r2SCAN gives Fe4Cr3 (space group I4/mmm) a heat of formation of 0.16 eV atom⁻¹.
r2SCAN gives In2Au2Ba (space group I4/mmm) a heat of formation of -0.65 eV atom⁻¹.
r2SCAN predicts that ZnCo4Si3 (space group R3) has a heat of formation of -0.34 eV atom⁻¹.
r²SCAN+rVV10 predicts that Rb4Pu3ZrS8 (space group R-3m) has a heat of formation of -1.89 eV atom⁻¹.
r2SCAN gives AuScY (space group Pnma) a heat of formation of -0.73 eV atom⁻¹.
r2SCAN predicts that Au3Ga2Bi2 (space group C2/m) has a heat of formation of -0.07 eV atom⁻¹.
r²SCAN+rVV10 gives KMg2(HPO4)(PO4)·15H2O (space group P1) a heat of formation of -1.42 eV atom⁻¹.
r²SCAN+rVV10 predicts that TiMnTe3 (space group R-3) has a heat of formation of -0.66 eV atom⁻¹.
r2SCAN gives TaAlCa2O6 (space group I4/m) a heat of formation of -3.35 eV atom⁻¹.
r2SCAN predicts that Ga2RuLa8 (space group C2/m) has a heat of formation of -0.33 eV atom⁻¹.
r2SCAN gives Zn7Ir4La3 (space group C2/m) a heat of formation of -0.52 eV atom⁻¹.
r²SCAN+rVV10 predicts that CuC3N3H4Br (space group P-1) has a heat of formation of -0.08 eV atom⁻¹.
r2SCAN predicts that CeAsP4 (space group P21/m) has a heat of formation of -0.63 eV atom⁻¹.
r2SCAN gives V2SrNa2O7 (space group R32) a heat of formation of -2.63 eV atom⁻¹.
r²SCAN+rVV10 gives Ga2PdI8 (space group C2/m) a heat of formation of -0.46 eV atom⁻¹.
r2SCAN gives Ru4HfY3 (space group R-3m) a heat of formation of -0.42 eV atom⁻¹.
r²SCAN+U gives CeMoO4Cl (space group Pc) a heat of formation of -2.68 eV atom⁻¹.
r²SCAN+rVV10 gives UCeRb2S4 (space group P2/m) a heat of formation of -1.94 eV atom⁻¹.
r2SCAN predicts that Sc4AuC2Bi (space group P-6m2) has a heat of formation of -0.74 eV atom⁻¹.
r2SCAN gives Pt2YGe (space group Cmcm) a heat of formation of -1.09 eV atom⁻¹.
r²SCAN+rVV10 predicts that RbAgAuBr6 (space group P1) has a heat of formation of -0.59 eV atom⁻¹.
r²SCAN+rVV10 gives AgNb3VS8 (space group R3m) a heat of formation of -1.09 eV atom⁻¹.
r²SCAN+U predicts that Ni2P5O15 (space group P2/c) has a heat of formation of -2.10 eV atom⁻¹.
r²SCAN+rVV10 predicts that C20H14SSe (space group P-1) has a heat of formation of 0.05 eV atom⁻¹.